| Compound | Symmetry | System | Functional | Remark | Result |
|---|---|---|---|---|---|
| theta-Al₂O₃ (100) slab model (space group C2/m, 6 cation layers, no substrate) | - | indexed on a 11.8 × 2.9 × 5.6 Å cell, 2×1 cell, with 1 × (O replaced by 2 Cl) on each face per 33 Å² cell | r2SCAN+rVV10 | not checked against measurements; the k-mesh can miss a band edge | ionisation energy (mean of both faces) 8.35 eV; electron affinity (mean of both faces) 4.03 eV; computed band gap (counting any surface states) 4.3 eV |
| beta-Ga2O3 | C2/m | Ti on Ga's site next to a vacancy of Ga, in its lowest form at each charge | HSE06 hybrid DFT | the spin is unsure; not checked against measurements | relaxation volume (charge +1, Fermi level at the valence band top) 0.4 Å³; relaxation volume (charge +1, Fermi level at the conduction band bottom) 7.9 Å³ |
| CdSe | #186 | wurtzite structure, in tension along [10-10], other stresses relaxed | r2SCAN meta-GGA | not checked against measurements | engineering tensile strain at the peak stress 19.3 % |
| the gas-phase ligand exchange SnCl2 + SiF4 → SnClF + SiClF3 | - | - | transition-state theory with Eckart tunneling on PBE0-D3(BJ)//ωB97X-D3(BJ) | not checked against measurements | log10 of the rate constant in cm³ molecule⁻¹ s⁻¹ (100 °C, high-pressure limit) -23.1; log10 of the rate constant in cm³ molecule⁻¹ s⁻¹ (200 °C, high-pressure limit) -21.2; log10 of the rate constant in cm³ molecule⁻¹ s⁻¹ (300 °C, high-pressure limit) -20.0; log10 of the rate constant in cm³ molecule⁻¹ s⁻¹ (400 °C, high-pressure limit) -19.1 |
| amorphous In-Zn-O with In:Zn = 1:2 | - | H atom (of a hydroxyl; nearest O at 1.025 and 1.52 Å; its O has Zn at 1.99 Å (which has 3 O), In at 2.17 Å (6 O), In at 2.30 Å (6 O)) at interstitial H (charge -1; as a hydroxyl; nearest metals Zn at 2.3 Å, Zn at 2.5 Å, In at 2.6 Å, In at 2.6 Å and In at 2.8 Å) | r2SCAN meta-GGA | such values missed their lab check, which had only other elements; a learned potential made the glass; it may ionize in a larger cell; metals trap two of the electrons, and in HSE06 such forms are almost never as stable as charge +1; includes a lasting rearrangement of the glass | quadrupole coupling C_Q of ²H 0.140 MHz; field-gradient asymmetry η 0.02 |
| fluorinated anatase TiO₂ (101) with 5.2 terminal F per nm² plus 5.2 bridging F per nm² | - | O atom (bonded to H and C; donating an H bond to F) of intact adsorbed HCOOH, coverage 0.86 per nm² | r2SCAN on r2SCAN+rVV10 geometries | - | Bader charge of O (ground state) -1.21 e; Bader charge of O (with the core hole, counting its charge) -0.71 e; adsorbate's gain of Bader electrons with the core hole (which overstates the charge transfer) 0.17 |
| HfF₄ (1̄11) | - | reaction Hf* + 4 F* + 4 Al(CH3)3(g) → Hf vacancy + Hf(CH3)4(g) + 4 AlF(CH3)2(g) at a top Hf atom (originally bonded to 6 F), 1.78 nm² cell | rev-vdW-DF2//r2SCAN+rVV10 | r2SCAN+rVV10 missed its lab check on which materials etch | overall reaction energy per atom removed 3.56 eV |
| amorphous In-Ga-Zn oxide (In:Ga:Zn = 1:4:1) | - | O atom (neighbours Ga at 1.96 Å (which has 4 O), Ga at 1.96 Å (4 O), In at 2.19 Å (5 O), Zn at 2.21 Å (5 O); 3.25 Å from the defect) at interstitial H (charge -1; as H on metal; nearest metals In at 1.8 Å, In at 3.0 Å, Ga at 3.1 Å, Ga at 3.2 Å and Ga at 3.2 Å) | r2SCAN meta-GGA | such values missed their lab check; a learned potential made the glass; usually not the lowest form at this charge; includes a lasting rearrangement of the glass | quadrupole coupling C_Q of ¹⁷O -3.20 MHz; field-gradient asymmetry η 0.66 |
| HfZrO4 | Pc | Al on Hf's site next to F on O's site, polar orthorhombic phase, Hf and Zr in alternate (001) planes, charge +1, spin 1/2, on the O site with 2 Hf and 1 Zr at a mean 2.11 Å, about C1 symmetry, nucleus: O with 2 Zr at 2.04 to 2.16 Å and 1 Hf at 2.05 Å, 2.7 Å from the atom with the most spin | HSE06 hybrid DFT | a lower, rearranged state exists | net p spin on the atom (in its PAW sphere) 0.035 electrons |
| Si₂₈B₆P₄O₇₅ glass (a borophosphosilicate with Si, B and P in the atomic proportions 14:3:2) | - | reaction Si-O + HCl → Si-Cl + H-O of one molecule with one Si-O bond, mean over 3 typical bonds | r2SCAN+rVV10 | this method missed its lab check on reaction energies; the glass is a bond-switching model; at some sites the attacked bond doesn't fully break | reaction energy (from the free gas and the empty glass, negative if favourable) 1.09 eV |
| C-type (bixbyite) Y₂O₃(111) without adsorbates | - | surface Y atom (bonded to 5 O, and to F of the adsorbate; 0.9 Å below the adsorbate-free surface's top heavy atom; one of 2 alike) beside reacted MoF6 (split into F5Mo (on O and Y) and F (on Y)), coverage 0.52 per nm² | PBEsol ΔSCF on r2SCAN+rVV10 geometries | its lab check passed, but had no case like this; other products may be lower; less sure for a transition metal in a compound | core-level Y 3d5/2 binding-energy shift (relative to the substrate's own line) 0.34 eV |
| the aqueous cleavage of the Ge-O bond of Ge(OGeH3)2(OH)-OGeH3 (a cluster model of GeO2) by F⁻ | - | 3 further explicit waters, etchant at 1 mol/L, associative path | LC-ωPBE-D3(BJ)/SMD//B3LYP-D4 | this method missed its lab check; in ωB97M-V/SMD it lies below a neighboring minimum, so is no barrier from that side | Gibbs energy of the third transition state relative to the separated reactants (Ge-O breaks, 25 °C) 77.5 kJ/mol |